DFT results

We ran DFT (r2SCAN) on Ca(Hf)–N(O) in monoclinic HfO2 [P21/c] (lowest-energy structure taken separately for each charge) (remark: the supercell may bias an open shell's anisotropy; not checked against measurements) and found that its ∂E^f/∂ε_biax, (001) plane, tensile ε > 0, q = +1, EF = VBM is -170 meV/% and its strain sensitivity of the charged-state formation energy at the VBM, q = +1, uniaxial tensile stress along [100], signed per unit tensile strain is -80 meV/%.
When La(Zr)–v(O) in monoclinic ZrO2 (lowest-energy structure taken separately for each charge) is calculated with DD-r²SCAN (remark: the supercell may bias an open shell's anisotropy; not checked against measurements), the strain derivative of the formation energy in charge state 0 under tensile biaxial strain in the (001) plane is -136 meV/% and the slope of defect formation energy vs. axial tensile strain, uniaxial stress in the [100] direction, q = 0 is -37 meV/%.